Calculated properties

Task: estimate the r2SCAN+rVV10 result for C15H16Cl2N2Pd (P-1).
Answer: formation energy -0.12 eV per atom

Task: estimate the DFT-r2SCAN result for Sc7Y (Fm-3m).
Answer: formation energy 0.09 eV per atom